At the r²SCAN+U level, SrCa7Mn7TiO24 in R3m shows an average Bader volume per Sr atom of 14.5 Å3, an average Bader volume per Ca atom of 11.5 Å3, an average Bader volume per Mn atom of 6.3 Å3, an average Bader volume per Ti atom of 6.3 Å3 and an average Bader volume per O atom of 11.6 Å3.